Calculated properties

Q: What does transition-state theory on r2SCAN+rVV10 give for the reaction [C2H5O]* + Hf(NMe2)4 → NMe2* + [C2H5O]Hf(NMe2)3 (Hf(NMe2)4 = tetrakis(dimethylamido)hafnium) at a full inhibitor layer of ethanol (bound by EtOH → C2H5O* + ½ H2; 6.7 per nm²), less one molecule per cell, on clean TiN (100) facet (10 Pa gas pressure, 1.78 nm² cell) (remark: not checked against measurements; other bonds change too; with estimated vibrations)?
A: The lg(k_rev/s⁻¹), T = 250 °C is -5.0.

Q: What does transition-state theory on rev-vdW-DF2//r2SCAN+rVV10 give for the reaction C2H5O* + H2O → EtOH + OH* at a full inhibitor layer of ethanol (bound by EtOH → C2H5O* + ½ H2; 6.7 per nm²) on clean W(110) surface (10 Pa gas pressure, 1.48 nm² cell) (remark: r2SCAN+rVV10 missed its lab check on layers' densities and losses)?
A: The lg(k_rev/s⁻¹), T = 250 °C is 13.0 and the lg of the reactive collision probability at the surface at 250 °C is -1.2.